Au5Zn in Cmmm, (130) surface | r²SCAN | surface formation energy 0.93 J m⁻²
InP3N6 in I-42d, #122, substitutional Hf impurity at the In site | the study of a defect in HSE06 (with r²SCAN's lattice and size correction) | HSE06 hafnium donor ionization energy 0.86 eV | distance of the deepest charge transition level from the closer band edge, calculated with HSE06 0.86 eV
α-manganese monoarsenide | r²SCAN | magnetic moment 1.83 μB per atom; vs experiment: saturation moment per atom = 1.7 μB (NiAs type, 0 K)
CsLi2Ba4As3 in P-3m1, #164 | r²SCAN+rVV10 (remark: the magnetic order is undecided) | magnetic moment 0.12 μB per atom
FeNi2 in Pmma | r²SCAN | D_calc 8.75 g/cm^3 | formation energy ΔEcp relative to the most competing phases 7 meV per atom | cohesive energy 4.77 eV/atom | density of states at the Fermi energy 0.53 per eV per atom; vs experiment: FeNi2 (awaruite, Pm-3m): density = 8.1 g/cm³ (natural mineral, specific gravity, minor Co, S and SiO2)
Ca9CdO10 in C2/m | r²SCAN | calculated bandgap energy 3.95 eV
CaPbO2 in C2/c, #15 | r²SCAN | magnetic moment 0.00 μB per atom
CuCo5Te8(100) slab in F-43m, #216 | RPBE | DFT-RPBE COOH adsorption energy -0.10 eV | DFT-RPBE HCOO adsorption energy -0.51 eV | difference in adsorption energies ΔΔE_ads(COOH − HCOO) at the RPBE level 0.41 eV
TlSrPb3V3O12(001) slab in P-1, #2 | r²SCAN | ionisation energy 6.00 eV
stannous oxide in P63mc, #186 | r²SCAN | magnetic moment 0.00 μB per atom
Al5Rh3O12(10-14) slab in R3, #146 | r²SCAN | surface formation energy 1.75 J m⁻²
Sr12GeAs3N4 in Pm, #6, neutral vacancy on the N sublattice, nitrogen chemical potential at its upper limit | r²SCAN | formation energy E_f 0.42 eV
Ba7Ca8Ni(O2)16 in P1, #1 | PBE0 | formation enthalpy -1.82 eV/atom
sodium bismuth disulfide in P2/c, #13 | r²SCAN+rVV10 | compression modulus 51 GPa
Li2SrGeTe4 in I-42m, #121 | r²SCAN+rVV10 | compression modulus 30 GPa
Sr3Ga2O6 in I4/mmm, #139 | HSE | calculated bandgap energy 2.85 eV
HgIn2(P2S6)2 in P2 | HSE | calculated bandgap energy 2.20 eV
strontium orthovanadate in R-3m, #166 | r²SCAN+U | formation enthalpy -3.06 eV/atom
HfNiB2 in Cmcm, #63 | r²SCAN | compression modulus 257 GPa
Mg2Si2As3P in C2 | r²SCAN | D_calc 3.29 g/cm^3 | formation energy ΔEcp relative to the most competing phases 2 meV per atom | cohesive energy 3.54 eV/atom
cobalt arsenic sulfide in P213, #198 | r²SCAN | D_calc 6.41 g/cm^3 | formation energy ΔEcp relative to the most competing phases 12 meV per atom | cohesive energy 3.97 eV/atom; vs experiment: density = 6.4 g/cm³ (cobaltite)
BiTaO4 in Pnna | r²SCAN | compression modulus 105 GPa
BiMg3Al5Te9 in P1, #1 | r²SCAN+rVV10 | tensile modulus 42 GPa
PrCuS2 in P21/c, #14 | HSE (remark: 4f levels left out) | calculated lowest direct bandgap 2.04 eV
Y2ZnSe4 in R-3m | r²SCAN | D_calc 4.89 g/cm^3 | formation energy ΔEcp relative to the most competing phases 39 meV per atom | cohesive energy 4.61 eV/atom
TlPt2Se3(0001) slab in P-3m1, #164 | r²SCAN | ionisation energy 5.14 eV
KLi8CuCo5Si5O20 in Cc, #9 | r²SCAN+U | compression modulus 83 GPa
La2AsF2 in P-3m1, #164 | r²SCAN | atomic volume 21.7 Å3/atom
Tm4RuPt11 in P4/m, #83 | r²SCAN | atomic volume 16.6 Å3/atom
CuMgZnTe3 in C2/m | r²SCAN+rVV10 | D_calc 5.28 g/cm^3 | formation energy ΔEcp relative to the most competing phases 127 meV per atom | cohesive energy 2.94 eV/atom | density of states at the Fermi energy 0.39 per eV per atom
LiGeSi3As4 in P2/m, #10 | HSE | calculated lowest direct bandgap 1.69 eV
ordered MgTe0.5S0.5(110) slab in Pna21, #33 | r²SCAN+rVV10 | surface formation energy 0.55 J m⁻²